Simulation summary

Formula, Space group, System, Functional, Total magnetic moment per cell [μ_B], Highest spin moment of any atom [μ_B]
delafossite copper(I) aluminate, R3̄m, "P_O defect, 1 out of 14", r²SCAN+D4, 1, 0.231